Computed values

* CuNb2Se6, Sb substituting for Se (site 2 of 3) in a sheet, 1 in 18: r2SCAN+rVV10 (remark: doubtful: it includes the strain energy of another functional's geometry) substitution energy 1.53 eV
* Zr3N4 (space group R-3m), C substituting for N (3-fold site), 1 in 28: r²SCAN substitution energy 3.21 eV
* HfFePdAl (space group I-4m2), Cd substituting for Al, 1 in 8: PBEsol substitution energy 1.31 eV
* Cd5S3Se2 (space group Immm, no. 71), Bi substitutional on S (site 1 of 2), substitution level 1/9: HSE06 (remark: doubtful: it includes the strain energy of another functional's geometry) substitution energy 3.01 eV
* Mg5AgZn2 (space group Fmmm, no. 69), Cu substitutional on Zn, substitution level 1/8: rVV10 (remark: doubtful: it includes the strain energy of another functional's geometry) substitution energy -0.06 eV
* PbSi5Ge6 (space group P3m1, no. 156), P substitutional on Ge (site 2 of 6), substitution level 1/18: LDA (remark: doubtful: it includes the strain energy of another functional's geometry) substitution energy -0.15 eV
* CdIn4Sb4S (space group Cm, no. 8), Te substitutional on Sb (site 4 of 4), substitution level 1/12: PBEsol (remark: doubtful) substitution energy -0.12 eV
* Cs4RhO4 (space group I4/m, no. 87), F substitutional on O, substitution level 1/16: HSE06 (remark: not the ground state) substitution energy -2.68 eV
* La4Pt3Ag (space group Pmm2, no. 25), Pb substitutional on Ag, substitution level 1/4: r2SCAN+rVV10 (remark: doubtful: it includes the strain energy of another functional's geometry) substitution energy -0.62 eV
* LaRu4B4 (space group P42/n, no. 86), Ce substitutional on La, substitution level 1/4: r²SCAN substitution energy -0.18 eV
* NiRh2O4 (space group I41/amd), S substituting for O, 1 in 16: r²SCAN (remark: doubtful: the reference from which the result counts may be unsound) substitution energy 0.01 eV
* Hf2ZrTiN4 (space group P3m1, no. 156), S substitutional on N (next to 6 Hf), substitution level 1/16: HSE06 (remark: doubtful) substitution energy 2.75 eV
* Mg4AuCu (space group I422, no. 97), Ag substitutional on Cu, substitution level 1/4: LDA (remark: doubtful: it includes the strain energy of another functional's geometry) substitution energy -0.20 eV
* Cd4ZnSe2Te3 (space group C2, no. 5), As substitutional on Te (site 3 of 3), substitution level 1/9: r²SCAN substitution energy 1.56 eV
* Hf5N2 (space group P-1), Ti substituting for Hf (site 3 of 3), 1 in 20: PBEsol substitution energy 0.06 eV
* Ta2WMoSe8 (space group P1, no. 1), Sb substitutional on Se (site 7 of 8), substitution level 1/16: r2SCAN+rVV10 substitution energy 2.26 eV
* Th3P4-type Pa3As4, Si substitutional on As, substitution level 1/16: r²SCAN substitution energy 1.35 eV
* Hg3Zn3S4Se2 (space group Pmm2), Li substituting for Zn (site 3 of 3), 1 in 6: r²SCAN substitution energy 0.16 eV
* MgCd5S4Te2 (space group P3m1), Sb substituting for Te (next to 4 Cd), 1 in 8: HSE06 (remark: doubtful: it includes the strain energy of another functional's geometry) substitution energy 1.67 eV
* Ge6SSeTe4 (space group P3m1, no. 156), P substitutional on S, substitution level 1/4: MACE-MPA-0 (machine-learned potential) (remark: doubtful: it includes the strain energy of another functional's geometry) substitution energy 0.82 eV
* zirconium trisulfide (ZrS3) (space group P21/m, no. 11), Zn substitutional on Zr, substitution level 1/8: r2SCAN+rVV10 substitution energy 6.10 eV
* BaMg2Ag4Zn (space group R-3m, no. 166), Au substitutional on Ag (13-fold site), substitution level 1/16: r2SCAN+SOC (remark: doubtful: it includes the strain energy of another functional's geometry) substitution energy -0.74 eV
* Ta3Nb5As3P5 (space group P1), Ge substituting for P (next to 6 Nb), 1 in 10: PET-OMat-S (machine-learned potential) substitution energy 1.67 eV
* Ta2NbSb (space group P42/mmc, no. 131), Mo substitutional on Nb, substitution level 1/8: HSE06 (remark: doubtful: it includes the strain energy of another functional's geometry) substitution energy 0.38 eV